* CoSn in P63/mmc: DFT-PBEsol density of states within about 0.2 eV of the Fermi level 0.996 states/eV per atom, mean Fermi velocity 3.141 10⁵ m/s
* ZnPd2Cu in Fm-3m, -1.6% biaxial strain in the (110) plane: DFT (LDA) calculated band gap 0.00 eV
* InSrNaF6 in P312, at a pressure of 5 GPa: DFT (LDA) calculated smallest direct gap 5.761 eV
* SeF6 in Im-3m, at a pressure of 8 GPa: HSE06+D3 calculated smallest direct gap 7.050 eV
* HfCoZn in Cmcm: r²SCAN+rVV10 energy of formation -0.32 eV per atom
* Be2Sn2PAs3 in C2, +1.5% biaxial strain in the (001) plane: DFT-PBEsol volume 21.7 Å³ per atom
* Pt3Rh in Pm-3m: r²SCAN+SOC density of states within about 0.2 eV of the Fermi level 1.565 states/eV per atom
* CsNaCdTe2 in I-4m2: r²SCAN-L calculated smallest direct gap 1.556 eV
* Sc3TiRh2 in P4mm: PET-OMat-S (machine-learned potential) bulk modulus 81 GPa
* TiZrSn2Bi2 in P4mm: DFT-PBEsol bulk modulus 87 GPa
* TaScLu5O12 in P1: DFT-PBEsol (remark: doubtful: the average over energy may be far from the value at the Fermi level itself, and can even change the other way) density of states within about 0.4 eV of the Fermi level 0.522 states/eV per atom
* MgCN2 in R-3m, +1% uniaxial strain along [0001]: DFT-PBEsol (remark: doubtful: two programs disagree under PBEsol) lattice thermal conductivity across the c axis at 300 K 22.13 W/(m K), mean lattice thermal conductivity at 300 K with a single isotope of each element 24.86 W/(m K)
* SnPbSe2 in P4/mmm, biaxially strained by -0.8% in the (001) plane: DFT-r2SCAN energy relative to the unstrained cell 1.617 meV/atom, mean in-plane stress, positive in tension -1.172 GPa
* K4HClBr2 in P2/m, biaxially strained by +2.25% in the (001) plane: DFT-HSE06 calculated smallest direct gap 4.944 eV
* Pb5S4Se in R-3m: DFT (LDA) calculated smallest direct gap 0.291 eV
* Rb4HI3 in Cmmm: DFT-r2SCAN volume 46.2 Å³ per atom